Computed values

Calculations on Co$_2$Ni$_5$Pt in Pbam, orthorhombic with DFT-r2SCAN yield an absolute local spin moment on Co including SOC of 2.02 μ_B, an absolute local spin moment on Ni including SOC of 0.85 μ_B, an absolute local spin moment on Pt including SOC of 0.40 μ_B and a total spin moment (SOC included) of 8.08 μB per formula unit.
Calculations on Ir$_3$La$_2$MnSi$_4$ in P-4m2, tetragonal with DFT-r2SCAN yield an absolute local spin moment on Mn including SOC of 3.39 μ_B.
With DFT-r2SCAN, we obtain for Ni3Pt4Sn in I4/mmm an absolute local spin moment on Pt including SOC of 0.22 μ_B and a total spin moment (SOC included) of 3.10 μB per formula unit.
Calculations on P$_4$Pu$_3$U in Pm-3m, cubic with DFT-r2SCAN yield an absolute local spin moment on U including SOC of 1.97 μ_B and an absolute local spin moment on Pu including SOC of 4.42 μ_B.